At the r²SCAN+rVV10//rev-vdW-DF2 level, the dissociation of adsorbed COOH into adsorbed CO2 and H on CO-precovered Rh(211) (5.6 CO per nm²) (slab area 1.07 × 10⁻¹⁴ cm² per cell) (remark: the same calculation in rev-vdW-DF2 missed its lab check on clean surfaces' barriers; the barrier may be too high, as the path starts above the reactants' lowest state; the slab's lower magnetic state isn't used; it binds differently on the clean surface) shows an energy of the transition state less that on the clean surface, both relative to the gas of 0.21 eV. According to RPBE//rev-vdW-DF2, the elementary step MoF5* → MoF4* + F* on the Si termination of tetragonal MoSi2(112) at 5.6 nm⁻² I precoverage (slab area 1.24 × 10⁻¹⁴ cm² per cell) (remark: the surface itself rearranges; the layer rearranges into a higher form than its reference, and a lower one may exist; the search may have missed a lower arrangement of the layer; it binds differently on the clean surface; further bonds break past the saddle) has an energy of the transition state less that on the clean surface, both relative to the gas of 3.42 eV. According to rev-vdW-DF2, the reaction MoO2(acac)2* → MoO(acac)2* + O* on Mo(321) precovered with 5.4 CH3 per nm² (1.67 nm² cell, acac: acetylacetonate) (remark: this method missed its lab check on clean surfaces' barriers; the barrier may be far too high, as the path may not begin at the reactant's lowest pose; the layer rearranges into a higher form than its reference, and a lower one may exist; the search may have missed a lower arrangement of the layer; the clean surface was searched harder than the layer; it binds differently on the clean surface) has an energy of the transition state less that on the clean surface, both relative to the gas of 3.20 eV. According to optB88-vdW//rev-vdW-DF2, H2* dissociation to 2 H* on Al3Ta(110) (Al-terminated, 8.6 Cl/nm² precoverage) (slab area 1.4 × 10⁻¹⁴ cm² per cell) (remark: the same calculation in rev-vdW-DF2 missed its lab check on clean surfaces' barriers; the layer has a lower arrangement that the search missed; the surface itself rearranges; may include a further rebuilding of the surface; the saddle is mainly another motion than the bond's breaking; it binds differently on the clean surface) has an energy of the transition state less that on the clean surface, both relative to the gas of -0.22 eV. At the rev-vdW-DF2 level, the reaction Al(CH3)2Cl* → Al(CH3)Cl* + CH3* on Al-terminated RuAl(100) precovered with 2.5 (EtCp) per nm² (slab area 1.61 × 10⁻¹⁴ cm² per cell) (remark: this method missed its lab check on clean surfaces' barriers; the barrier may be too high, as the path starts above the reactants' lowest state; the saddle has no imaginary mode on a rigid slab; the layer rearranges into a higher form than its reference, and a lower one may exist; the search may have missed a lower arrangement of the layer; the clean surface's cell may differ in width) shows an energy of the transition state less that on the clean surface, both relative to the gas of 0.93 eV. At the RPBE//rev-vdW-DF2 level, the reaction (CH3)2NNH2* → N(CH3)2* + NH2* on Ir(111) precovered with 2.5 Me-amd per nm² (1.61 nm² cell, Me-amd: N,N'-dimethylacetamidinate) (remark: the clean surface's cell may differ in width) shows an energy of the transition state less that on the clean surface, both relative to the gas of 1.46 eV. According to r²SCAN+rVV10//rev-vdW-DF2, the reaction Ni(CH2CHCH2)(Cp)* → Ni(cyclo[CCHCHCHCH])(CH2CHCH2)* + H* on Ni-terminated δ-Ni2Si(100) (axes b < a < c) precovered with 2.9 N(CH3)2 per nm² (slab area 1.05 × 10⁻¹⁴ cm² per cell) (remark: the same calculation in rev-vdW-DF2 missed its lab check on clean surfaces' barriers; the layer rearranges into a higher form than its reference, and a lower one may exist; it binds differently on the clean surface) has an energy of the transition state less that on the clean surface, both relative to the gas of 1.45 eV. According to optB88-vdW//rev-vdW-DF2, H elimination from adsorbed SiH2Cl2 to adsorbed SiHCl2 on Si-terminated PtSi(011) (lattice axes b < a < c) carrying 15.8 preadsorbed Si/nm² (slab area 1.58 × 10⁻¹⁴ cm² per cell) (remark: the same calculation in rev-vdW-DF2 missed its lab check on clean surfaces' barriers; the search may have missed a lower arrangement of the layer; it binds differently on the clean surface) has an energy of the transition state less that on the clean surface, both relative to the gas of 0.23 eV. At the optB88-vdW//rev-vdW-DF2 level, the CH3CH2OH* → CH2CH2OH* + H* step on the (0001) facet of Ru precovered with 0.6 p-cymene per nm² (1.59 nm² cell, cymene: p-cymene) (remark: the same calculation in rev-vdW-DF2 missed its lab check on clean surfaces' barriers; the clean surface's cell may differ in width) shows an energy of the transition state less that on the clean surface, both relative to the gas of 0.13 eV. According to rev-vdW-DF2, the formation of SiH3SiHSiH3* and H* from Si3H8* on the Co/Si-terminated CoSi(100) slab at an initial coverage of 13.7 Si* per nm² (slab area 1.17 × 10⁻¹⁴ cm² per cell) (remark: this method missed its lab check on clean surfaces' barriers; it binds differently on the clean surface; the clean surface's value is doubtful) has an energy of the transition state less that on the clean surface, both relative to the gas of 3.03 eV. At the optB88-vdW//rev-vdW-DF2 level, the reaction Ni(iPr-dad)2* → Ni(CH3CH(CH3)NCHCHNC(CH3)CH3)(iPr-dad)* + H* on Al/Ni-terminated NiAl(110) precovered with 21.9 Ni per nm² (1.64 nm² cell, iPr-dad: 1,4-diisopropyl-1,4-diazabutadiene) (remark: the same calculation in rev-vdW-DF2 missed its lab check on clean surfaces' barriers; it binds differently on the clean surface) shows an energy of the transition state less that on the clean surface, both relative to the gas of -1.41 eV. At the r²SCAN+rVV10//rev-vdW-DF2 level, the reaction Rh(CH2CHCH2)(CO)* → Rh(CH2CHCH2)* + CO* on Si-terminated MnP-type RhSi(011) (axes b < a < c) precovered with 6.3 Cl per nm² (slab area 1.58 × 10⁻¹⁴ cm² per cell) (remark: the same calculation in rev-vdW-DF2 missed its lab check on clean surfaces' barriers; the barrier may be far too high, as the path may not begin at the reactant's lowest pose; it binds differently on the clean surface; the clean surface's value is doubtful) shows an energy of the transition state less that on the clean surface, both relative to the gas of -0.02 eV.